Computed values

According to B1WC, ordered MgSi$_{0.5}$Ge$_{0.5}$P$_2$ (I-4, #82) has a calculated lowest direct band-gap energy E$_{dir}$ of 2.089 eV.